Calculated properties

Q: What does transition-state theory with Eckart tunneling on ωB97M-V//ωB97X-D3(BJ) give for gas-phase ligand exchange between RhH(CO)4 and Ga(CH3)3 to form Rh(CH3)(CO)4 and GaH(CH3)2 (remark: not checked against measurements; a far lower saddle may exist)?
A: The log10(k_∞/k_coll) at 100 °C is -30.1, the log10(k_∞/k_coll) at 200 °C is -24.9, the log10(k_∞/k_coll) at 300 °C is -21.5 and the log10(k_∞/k_coll) at 400 °C is -19.1.

Q: What does transition-state theory with Eckart tunneling on ωB97M-V//ωB97X-D3(BJ) give for the gas-phase abstraction step [Ni(dmap)2] + CH3 → [Ni(CH3N(CH3)CHCH(CH3)O)(dmap)] + CH4 (dmap: 1-dimethylamino-2-propoxide) (remark: not checked against measurements)?
A: The log10(k_∞/k_coll) at 100 °C is -9.4, the log10(k_∞/k_coll) at 200 °C is -8.4, the log10(k_∞/k_coll) at 300 °C is -7.7 and the log10(k_∞/k_coll) at 400 °C is -7.1.

Task: estimate the transition-state theory with Eckart tunneling on ωB97M-V//ωB97X-D3(BJ) result for the gas-phase reaction HfCp2Cl2 + cyclo[NHSiH2NHSiH2] → Hf(NHSiH2NHSiH2(cyclo[CHCHCHCHCH]))CpCl2 (second reactant: a molecular model of a silazane ring of two Si; surface modeled: silicon nitride) (remark: not checked against measurements; another of the model's groups binds in the highest saddle, which may lie too low; a structure keeps a stray imaginary mode; part of the path wasn't followed, so the barrier may be higher).
Answer: log10(k_∞/k_coll) at 100 °C -18.4, log10(k_∞/k_coll) at 200 °C -16.0, log10(k_∞/k_coll) at 300 °C -14.4 and log10(k_∞/k_coll) at 400 °C -13.3

Task: estimate the transition-state theory with Eckart tunneling on ωB97M-V//ωB97X-D3(BJ) result for the protonolysis reaction AlH2(C2H5)(g) + H2(g) → AlH3(g) + C2H6(g) (remark: this method missed its lab check on rates).
Answer: log10(k_∞/k_coll) at 100 °C -17.6, log10(k_∞/k_coll) at 200 °C -14.8, log10(k_∞/k_coll) at 300 °C -12.9 and log10(k_∞/k_coll) at 400 °C -11.5